First-principles data

Ag2GaLa4Zn (R3m), R3m site ordering, fraction of unlike pairs = 25% / DFT-r2SCAN / near-Fermi-level density of states (DOS, window half-width ≈ 0.4 eV): 0.923 states/eV per atom / configurational energy relative to the ordered R-3m structure containing 100% unlike pairs: -10.42 meV/atom
Ga4NP3 (P3m1), -1% strain applied along the [1-100] axis / GFN1-xTB (tight binding) / E(ε) − E(0): 0.633 meV/atom / tension-positive uniaxial stress: -1.022 GPa
CrPbPt6 (P4/mmm) / DFT-PBEsol / magnetization M: 0.35 Bohr magnetons per atom
CoGa3Ge2Sc3 (P-62m) / DFT-HSE06 / calculated VBM–CBM gap: 0.00 eV